Computed values

With r²SCAN, we obtain for cubic FeRuZrSi (space group F-43m) (remark: without LO-TO splitting) a highest zone-center phonon of 279 cm-1.